r²SCAN+rVV10 predicts that triclinic C14H24Cu2O22 (P-1) has a mean Bader atomic volume of copper of 10.4 Å3, a mean Bader atomic volume of hydrogen of 2.3 Å3, a mean Bader atomic volume of carbon of 5.6 Å3 and a mean Bader atomic volume of oxygen of 15.7 Å3.

r2SCAN meta-GGA predicts that Mg6Zn2Ga (Immm) has a n(Zn 3d) per atom summed over filled states of 10, a centre of gravity of the occupied Zn 3d states with respect to the Fermi energy of -7.82 eV, a n(Ga 4s) per atom summed over filled states of 1.7, a centre of gravity of the occupied Ga 4s states with respect to the Fermi energy of -6.34 eV, a n(Ga 4p) per atom summed over filled states of 3.7 and a centre of gravity of the occupied Ga 4p states with respect to the Fermi energy of -2.66 eV.